Calculated properties

| formula | case | method | remark | IR intensity per cell from the dynamic dipole normal to the surface [km/mol] |
|---|---|---|---|---|
| α-cristobalite SiO2(101) with 4.9 single silanols per nm² | band of the Si-O stretch of OH bonded to Si (mixed with the bend of OH bonded to Si; motion of the slab's own bonds; the lower in wavenumber of 2 such; 2 modes per cell) at the reacting site before the step O-MoCl4* + H2O → O-MoCl3(OH)* + HCl (earlier: MoCl5 binds at O-H and loses Cl as HCl), 1.6 nm² cell | r2SCAN+rVV10 | not checked against measurements | 30 |
| clean silicon (100) surface with p(2×2) dimer buckling | band of the umbrella of CH3 bonded to Si (3 modes per cell) at the reacting site after the step SiMe3Cl → SiMe3* + Cl*, 1.2 nm² surface cell | DFT (PBEsol) | not checked against measurements; the product may have lower forms | 8.1 |